Q: What does HSE06 on r2SCAN geometries give for an In atom (bonded to 5 O and 1 H; to 5 O without the defect; 2.06 Å from the defect) at interstitial H (charge -1; as H on metal; nearest metals In at 1.8 Å, In at 2.1 Å, Zn at 2.9 Å, In at 3.4 Å and In at 3.5 Å) in amorphous InGaZnO4 of low density (5.53 g/cm³) (remark: such values missed their lab check, which had only other elements; a learned potential made the glass; usually not the lowest form at this charge)?
A: The nuclear quadrupole interaction constant C_Q(¹¹⁵In) is -171 MHz.